PBE0-D3(BJ)/SMD//B3LYP-D4 with no outer waters and a literature proton hydration energy gives the aqueous [Cu(NH3)2(H2O)4]³⁺/²⁺ couple (remark: the same calculation in ωB97M-V/SMD missed its lab check; the method's mean absolute error on like measurements is 0.38 V) a standard redox potential (vs. SHE) of 2.98 V.
r²SCAN+rVV10 predicts that a surface Si atom (bonded to 3 Si, and to F of the adsorbate; 2.0 Å below the adsorbate-free surface's top heavy atom) beside reacted F2 (split into CH3F (with CH3 from the slab, with no bond to the surface) and F (on Si)) on Si(111), with one CH3 on each top Si atom (coverage 0.87 per nm²) (remark: other products may be lower) has a d_Si-Si of 2.35 angstrom and a bond length between surface Si and adsorbate F of 1.64 angstrom.
TASK predicts that the oxygen vacancy with an added fluorine atom near the interface of orthorhombic Hf0.5Zr0.5O2(100) deposited on amorphous Al2O3 (within non-crystalline Al2O3, 0.0 Å from interface no. 1) (remark: one site in one model; shallow levels aren't counted) has an equilibrium defect charge state for EF at the orthorhombic Hf0.5Zr0.5O2 VBM of 1 e and a lowest-energy charge state with the Fermi level at the conduction-band minimum of orthorhombic Hf0.5Zr0.5O2 of -1 e.
HSE06 gives a freestanding 2H-phase WS2 monolayer with one S atom replaced by F under 2% in-plane biaxial compression (remark: not checked against measurements) an E_f (q = 0) relative to F2 gas and α-S of -0.01 eV.
r²SCAN+rVV10 predicts that the reaction O-H* + In(NMe2)3 → O-In(NMe2)2* + HNMe2 (first ligand exchange) on hydroxylated α-cristobalite SiO2(101) (single silanols, 4.9 OH/nm²) (A_cell = 1.63 nm²) (remark: not checked against measurements) has a ΔE_rxn (separated reactants → separated products, best site found) of -2.04 eV.
r²SCAN+rVV10 predicts that the ligand transfer F* + HCl → Cl* + HF, which hands Cl to a top Ga atom (originally bonded to 5 F) on (01-12) GaF3 at the fivefold site (2.01 nm² slab cell) (remark: not checked against measurements) has an energy of the most strongly bound state found relative to the separated reactants of -1.68 eV.
HSE06 predicts that an In atom (bonded to 4 O at 2.02 to 2.11 Å; 2.4 Å from the defect's centre; 3.8 Å into the amorphous InGaZn4O7 from the interface) at an O vacancy (charge +2; 5.5 Å into the amorphous InGaZn4O7 from the interface) in a stack of a-HfO2/a-InGaZn4O7 stack (remark: one small model of the interface; includes a wider rearrangement of the stack) has an IAO atomic charge of indium in the electronic ground state of 1.06 e.
HSE06 predicts that a nearest-neighbor Be_Al–C_N pair in 2H-aluminum nitride (charge +1, spin 1/2, about Cs symmetry, nucleus: Be with 3 N at 1.68 to 1.71 Å and 1 C at 1.85 Å, part of the defect, 1.85 Å from the atom with the most spin) (remark: this charge is never the stable one) has an isotropic hyperfine coupling constant for ⁹Be of 1.55 MHz, a ⁹Be dipolar HFC constant A_dip (A∥ = A_iso + 2A_dip) of -0.65 MHz, a beryllium-9 nuclear quadrupole coupling constant (NQCC) of 1.12 MHz, an EFG asymmetry parameter η of 0.64, a Voronoi spin population of the atom of -0.003 electrons and an atomic s spin population ρs (PAW sphere) of -0.001 electrons.